| Compound | Space group | System | Method | Remark | Result |
|---|---|---|---|---|---|
| a-HfO2 (6.7 OH/nm²) | - | reaction C3H9OSi* + H* → C3H10OSi at a full inhibitor layer of chlorotrimethylsilane (bound by SiMe3Cl + H* → SiC3H9* + HCl; 2.5 per nm²), 1.19 nm² cell | r2SCAN+rVV10 | this method missed its lab check on layers' densities and losses; one patch of a glass that a learned potential made | activation barrier 0.80 eV; reaction energy to the adsorbed products 0.79 eV; reaction energy ΔE, products fully separated 2.28 eV; desorption energy of the gaseous by-product 1.49 eV |
| MeCHO adsorbed on α-cristobalite SiO2(101) with 2.4 OSiMe3 and 2.4 OH per nm² | - | coverage 0.61 per nm², intact | r2SCAN+rVV10 | distant slab atoms move, so it may depend on the cell's size; one of several forms of this termination; at best metastable, as a reacted form is lower in r2SCAN+rVV10 | smallest H-acceptor separation among surface-donated O-H···O hydrogen bonds 1.65 angstrom; largest change in C-O bond length on adsorption 0.016 angstrom; largest Δr(C–C) upon adsorption -0.011 angstrom; largest change in C-H bond length on adsorption -0.010 angstrom |
| unsupported (111) nanosheet comprising 3 cationic layers of c-ZrO2 (Fm-3m) | - | bare, held to its symmetry | HSE06 on r2SCAN+rVV10 geometries | not checked against measurements | total energy of the corresponding bulk phase relative to the bulk m-phase (P21/c) 169.9 meV per cation |
| the reaction CN* → C* + N* on Mo(111) | - | - | RPBE//rev-vdW-DF2 | not checked against measurements | reaction energy for separately adsorbed reactants and products -0.17 eV |
| 4H-SiC | P63mc | Nb on Si's site, 4H polytype, charge +1, on the Si site with 4 C at 1.88 to 1.89 Å, atom: C with 3 Si at 1.88 to 1.89 Å and 1 Nb at 2.02 Å, 2.0 Å from the defect | r2SCAN meta-GGA | - | net Bader charge on C in the ground state -2.41 e; defect-induced change in the Bader charge on carbon 0.32 e |
| gaseous Hf(NMe2)2 | - | - | ωB97M-V//PBE0-D3(BJ) | - | ground-state spin multiplicity, M = 2S + 1 1 |
| CH3CCH3* → CH3CCH2* + H* on the Si/Ti-terminated C54-TiSi2(131) surface (lattice parameters a < b < c) | - | - | harmonic transition-state theory on RPBE//rev-vdW-DF2 | - | 200 °C forward rate constant, log10(k/s⁻¹) 9.1; 300 °C forward rate constant, log10(k/s⁻¹) 9.8; 400 °C forward rate constant, log10(k/s⁻¹) 10.3; base-10 logarithm of the per-site reverse rate constant in s⁻¹ at 300 °C and unit coverages 10.8 |
| amorphous In-Ga-Zn oxide (In:Ga:Zn = 1:1:2) | - | Zn atom (bonded to 5 O; 3.69 Å from the defect) at an O vacancy holding one H (charge +1; as H on metal; the missing O was bonded to 1 In and 2 Zn; nearest metals Zn at 1.8 Å, In at 2.0 Å, Zn at 2.8 Å, Zn at 2.9 Å and Zn at 3.0 Å) | LAK on r2SCAN geometries | such values missed their lab check; a learned potential made the glass; the sign means little, as η is near 1 | ⁶⁷Zn NQCC (C_Q) 32.0 MHz |
| initially clean asymmetric-dimer Si(100)-p(2×2) with Cl added to a coverage of 5.1 × 10¹⁴ atoms/cm² | - | recoil ejection of SiCl from the surface, kick along the outward normal to the group SiCl as a whole, which has 3 Si-Si bonds to the surface and whose Si lies 1.94 Å below the highest atom, 1.18 nm² cell at 0 K | r2SCAN meta-GGA | Bader's method divides the host's own bonds unreliably | net Bader charge of the kicked silicon atom prior to recoil 0.70 e; mean Bader charge ⟨q_Si⟩ of its bonding partners before the recoil 0.23 e |
| clean Ru(0001) | - | ordered monolayer of the alcohol C12H26O (R-OH → RO* + ½ H2, R = dodecyl), 5.29 molecules per nm², 1 per cell | r2SCAN+rVV10 on rev-vdW-DF2 geometries | this kind of calculation missed its lab check; such changes were mostly too negative | ΔΦ -2.12 eV |
| amorphous 3:1:1 indium-gallium-zinc oxide | - | O atom (bonded to 2 In and 1 Ga; 2.90 Å from the defect) at an O vacancy (charge 0; the missing O was bonded to 3 In and 1 Ga; nearest metals Ga at 1.6 Å, In at 1.8 Å, In at 2.4 Å, In at 2.7 Å and In at 3.4 Å) | HSE06 on r2SCAN geometries | such values missed their lab check; a learned potential made the glass | ¹⁷O C_Q 5.96 MHz |
| aqueous half-reaction [Cu(NCS)(H2O)5]⁺ + e⁻ ⇌ [Cu(NCS)(H2O)3] + 2 H2O | - | ligand, in any protonation state: thiocyanate | PBE0-D3(BJ)/SMD//B3LYP-D4 with no outer waters and a literature proton hydration energy | the same calculation in ωB97M-V/SMD missed its lab check; the method's mean absolute error on like measurements is 0.38 V | standard reduction potential vs. SHE 0.60 V |
| bixbyite indium oxide | - | point defect Mg_In, C2-symmetric In site, charge -1, no free-carrier scattering | HSE06 (partly with r2SCAN force constants) + T-matrix and Boltzmann transport | the same calculation in r2SCAN missed its lab check on dopants that give free carriers; the defect's scattering is probably a little low | lattice thermal conductivity at 300 K for a defect concentration of 1 × 10¹⁷ cm⁻³ 12.8 W/m-K; lattice thermal conductivity at 300 K for a defect concentration of 1 × 10¹⁸ cm⁻³ 12.7 W/m-K; κph (T = 300 K, n_def = 1 × 10¹⁹ cm⁻³) 12.7 W/m-K; lattice heat conductivity for 1 × 10²⁰ defects per cubic centimetre at 300 K 12.2 W/m-K; lattice thermal conductivity at 300 K for a defect concentration of 1 × 10²¹ cm⁻³ 9.52 W/m-K |
| amorphous InGaZnO4 quenched at 270 K/ps | - | O atom (neighbours Ga at 1.85 Å (which has 4 O), Ga at 1.89 Å (4 O), In at 2.09 Å (5 O)), defect-free, quenched sample 6 | HSE06 ΔSCF on r2SCAN geometries | not checked against measurements; a learned potential made the glass | ΔBE(O 1s) relative to the O mean in the defect-free film 0.45 eV |
| non-crystalline In-Zn oxide of metal composition In:Zn = 1:1 | - | In atom (with a share of the trapped electrons; neighbours O at 2.21, 2.22, 2.24, 2.40 and 2.46 Å; nearest metal Zn at 3.02 Å; 2.93 Å from the defect) at interstitial H (charge -1; as a hydroxyl; nearest metals In at 2.6 Å, Zn at 2.6 Å, In at 2.6 Å, Zn at 2.7 Å and In at 2.9 Å) | r2SCAN meta-GGA | a learned potential made the glass; it may ionize in a larger cell; metals trap two of the electrons, and in HSE06 such forms are almost never as stable as charge +1 | sphere-projected s population difference for the same atom (defective minus defect-free) 0.10 |
| gas-phase reaction CuCl(NMe3) → CuCl + NMe3 | - | - | a collision-limit estimate on r2SCAN-D4//PBE0-D3(BJ) | not checked against measurements | log10 of the upper-bound first-order rate constant (s⁻¹) in the high-pressure limit at 200 °C -4.1; log10 of the upper-bound first-order rate constant (s⁻¹) in the high-pressure limit at 300 °C -0.2; log10 of the upper-bound first-order rate constant (s⁻¹) in the high-pressure limit at 400 °C 2.4 |
| isolated neutral Ne–Cl atom pair | - | lowest electronic state found, spin-unrestricted | scalar-relativistic r2SCAN | - | net number of unpaired electrons at 0.125 Å 3; net number of unpaired electrons at 0.15 Å 3; net number of unpaired electrons at 0.2 Å 3; net number of unpaired electrons at 0.25 Å 3; net number of unpaired electrons at 0.3 Å 3; net number of unpaired electrons at 0.45 Å 1 |
| rutile polymorph of TiO2 | - | (101) film strained 50% of the way to the lattice of SnO2, space group P1, the ideal rutile cell's axes | DFT-LDA | the same calculation in r2SCAN+rVV10 missed its lab check; its symmetry isn't settled; r2SCAN+rVV10 missed a lab check of how strain shifts anatase's soft mode; undoped rutile TiO2 comes out much too soft | wavenumber of the soft transverse optical phonon polarised along a 67 cm⁻¹; polar soft-mode frequency ωSM along b 79 cm⁻¹; polar soft-mode frequency ωSM along c 67 cm⁻¹; soft-mode share of the a-axis lattice permittivity 0.67; soft-mode fraction of the ionic dielectric tensor component ε_ion,bb 0.30; soft-mode fraction of the ionic dielectric tensor component ε_ion,cc 0.85 |
| isolated neutral F–Nb atom pair | - | lowest electronic state found, spin-unrestricted | scalar-relativistic LDA | unlike r2SCAN's | net number of unpaired electrons at 0.7 Å 0.00; net number of unpaired electrons at 1.1 Å 2; net number of unpaired electrons at 1.2 Å 2; net number of unpaired electrons at 1.5 Å 2; net number of unpaired electrons at 1.6 Å 2 |
| clean TiN(100) | - | reaction Mo(MeCp)(CO)2(NO) → Mo(MeCp)(CO)2(NO)* (between the inhibitors; Mo(MeCp)(CO)2(NO) = dicarbonyl(methylcyclopentadienyl)(nitrosyl)molybdenum) at a full inhibitor layer of bis(dimethylamino)dimethylsilane (bound by SiMe2(NMe2)2 → SiC4H12N* + C2H6N*; 1.1 per nm²), 1.78 nm² cell, gas at 10 Pa | transition-state theory on r2SCAN+rVV10 | not checked against measurements; from a constrained structure, not a true saddle; its electronic state is in doubt; the top may be a constrained point on the way into the layer; with estimated vibrations | log10(net TOF / s⁻¹) at 150 °C, without competing reactions 0.7; log10(net TOF / s⁻¹) at 250 °C, without competing reactions 1.1; log10(net TOF / s⁻¹) at 350 °C, without competing reactions 0.5 |
| CH3C(CH)O(ads) → CH3CO(ads) + CH(ads) on Ir(211) | - | - | harmonic transition-state theory on rev-vdW-DF2 | this method missed its lab check on barriers | 200 °C forward rate constant, log10(k/s⁻¹) 2.5; 300 °C forward rate constant, log10(k/s⁻¹) 4.3; 400 °C forward rate constant, log10(k/s⁻¹) 5.5; base-10 logarithm of the per-site reverse rate constant in s⁻¹ at 300 °C and unit coverages -1.0 |
| gas-phase dissociation As(SiMe3)Cl2⁺ → As(SiMe3)Cl + Cl⁺ | - | - | ωB97M-V//ωB97X-D3(BJ) | not checked against measurements | ΔE of dissociation at 0 K 8.02 eV |
| the gas-phase reaction SnH2(NH2Me) → SnH2 + MeNH2 | - | - | a collision-limit estimate on r2SCAN-D4//PBE0-D3(BJ) | not checked against measurements | log10 of the upper-bound first-order rate constant (s⁻¹) in the high-pressure limit at 200 °C 5.6; log10 of the upper-bound first-order rate constant (s⁻¹) in the high-pressure limit at 300 °C 7.5; log10 of the upper-bound first-order rate constant (s⁻¹) in the high-pressure limit at 400 °C 8.9 |
| interstitial O in a stack of monoclinic ZrO2(010) between TiN(001) electrodes with 5.5 more O per nm² | - | 2.5 Å from the electrode's outer plane at interface 1, 9.2×10¹³ per cm² | DFT (PBEsol) | one site in one model; not checked against measurements | formation energy with EF at the electrode Fermi level, relative to O2 molecules -1.66 eV |
| amorphous Si3N4 with 4.3 NH2 and 4.3 NH per nm² | - | reaction N-H* + MoOF4 → N-MoOF3* + HF at a full inhibitor layer of acetic acid (bound by AcOH + NH2* → C2H3O2* + NH3; 4.3 per nm²), 1.16 nm² cell, gas at 10 Pa | transition-state theory on r2SCAN+rVV10 | not checked against measurements; its edge-sharing tetrahedra may be unusually reactive; one patch of a glass that a learned potential made; the slab has a lower form; with estimated vibrations | activation energy from the local Arrhenius slope for gaseous product desorption at 400 °C 0.53 eV; log10(A_des / s⁻¹) for the gaseous product at 400 °C 14.2; log10(k_des/s⁻¹) of the gaseous product at 400 °C 10.2 |
| amorphous 1:1:4 indium-gallium-zinc oxide | - | O atom (bonded to 1 In, 1 Ga and 1 Zn; to 1 In, 1 Ga and 2 Zn without the defect; 3.53 Å from the defect) at interstitial H (charge +1; as a hydroxyl; nearest metals Ga at 2.5 Å, Zn at 2.5 Å, Zn at 2.5 Å, Zn at 2.6 Å and Zn at 2.9 Å) | LAK on r2SCAN geometries | such values missed their lab check; a learned potential made the glass; the sign means little, as η is near 1 | ¹⁷O C_Q 2.77 MHz |
| isolated neutral Li–Cu atom pair | - | lowest electronic state found | scalar-relativistic r2SCAN | - | energy separation of the two lowest-lying electronic configurations found at an internuclear distance of 0.7 Å 0.27 eV; energy separation of the two lowest-lying electronic configurations found at an internuclear distance of 0.8 Å 0.58 eV; energy separation of the two lowest-lying electronic configurations found at an internuclear distance of 0.9 Å 0.96 eV |
| hexagonal lanthanum oxide | P-3m1, #164 | point defect Ni_La | HSE06 hybrid DFT | - | distance between Ni and its nearest neighbor O in the -1 charge state 2.00 angstrom; displacement of Ni from the lattice site in charge state -1 0.73 angstrom; distance between Ni and its nearest neighbor O in the -2 charge state 1.94 angstrom; displacement of Ni from the lattice site in charge state -2 1.18 angstrom; distance between Ni and its nearest neighbor O in the -3 charge state 1.86 angstrom; displacement of Ni from the lattice site in charge state -3 1.30 angstrom |
| FeSi-type RuSi | P213 | interstitial Co | r2SCAN with HSE06 band edges | an unsure finite-size correction; a lower state may be missing; a charge may not be stable; this method missed its lab check on levels | zero-phonon line energy E_ZPL for capture of a hole by the defect with charge 0 0.48 eV; relaxation energy for hole capture in charge state 0 0.05 eV; PL FWHM (300 K, hole capture, initial charge 0) 0.12 eV |
| SiF3I on the silicon-terminated IrSi(011) surface, Miller index referred to axes b < a < c | - | - | detailed balance with unit sticking on r2SCAN+rVV10//rev-vdW-DF2 | the same calculation in rev-vdW-DF2 missed its lab check on binding energies | base-10 logarithm of the desorption rate constant in s⁻¹ at 200 °C 11.3; base-10 logarithm of the desorption rate constant in s⁻¹ at 300 °C 12.1; base-10 logarithm of the desorption rate constant in s⁻¹ at 400 °C 12.6 |
| gas-phase reaction Zn(OtBu)2 → Zn(OtBu) + OtBu | - | - | a collision-limit estimate on r2SCAN-D4//PBE0-D3(BJ) | not checked against measurements | log10 of the upper-bound first-order rate constant (s⁻¹) in the high-pressure limit at 200 °C -17.9; log10 of the upper-bound first-order rate constant (s⁻¹) in the high-pressure limit at 300 °C -11.3; log10 of the upper-bound first-order rate constant (s⁻¹) in the high-pressure limit at 400 °C -6.6 |
| gaseous Ni(CO)3 | - | name: tricarbonylnickel | B2GP-PLYP-D3(BJ)//ωB97X-D3(BJ) | not checked against measurements; the double hybrid and the other functionals disagree | vertical IP 9.98 eV |